Simulation summary

crystal  space group  case  method  result
Zn₃Ni₂Pd  P4/mmm  (110) surface, 7.8 Å thin film  r²SCAN  average distance from each atom to its closest neighbor 2.466 Å; height difference between the highest and lowest nuclei in the film 6.050 Å; shortest interatomic distance 2.385 Å
Ti3B3N  Cmcm  (001) surface, 4.5 Å film  r²SCAN  average distance from each atom to its closest neighbor 1.919 Å; height difference between the highest and lowest nuclei in the film 3.116 Å; shortest interatomic distance 1.693 Å
Ni₄YP₂  P4₂/mnm  (001) surface, 8.9 Å thin film  r²SCAN  average distance from each atom to its closest neighbor 2.314 Å; height difference between the highest and lowest nuclei in the film 7.352 Å; shortest interatomic distance 2.180 Å
Al₃Ca₂  Fdd2  (100) surface, 12.7 Å thin film  r²SCAN  average distance from each atom to its closest neighbor 2.819 Å; height difference between the highest and lowest nuclei in the film 11.65 Å; shortest interatomic distance 2.592 Å
Mo₂Nb₂O₁₁  R3̄m  2D form, 1 layer thick  HSE06+D3  average distance from each atom to its closest neighbor 1.792 Å; separation of the outermost nuclei along the surface normal 9.079 Å; a-axis lattice constant 5.635 Å
Cs2LaAgI6  -  (10-10) film, about 7 Å thick, with Cl for the outermost I  GGA-PBEsol  average distance from each atom to its closest neighbor 3.071 Å; separation of the outermost nuclei along the surface normal 4.062 Å; nearest-neighbor distance between a substituted site and the rest of the film 2.659 Å
GaNbO4  P2/c  (010) surface, 11.1 Å film  HSE  average distance from each atom to its closest neighbor 1.880 Å; height difference between the highest and lowest nuclei in the film 9.934 Å; shortest interatomic distance 1.850 Å
Ti2BN  Cmcm  (001) surface, 9.0 Å film  r²SCAN  average distance from each atom to its closest neighbor 1.947 Å; height difference between the highest and lowest nuclei in the film 7.657 Å; shortest interatomic distance 1.750 Å